formula  space group  method  atomic volume [Å3/atom]
PbGe5  P2_1, #4  DFT (PBEsol)  23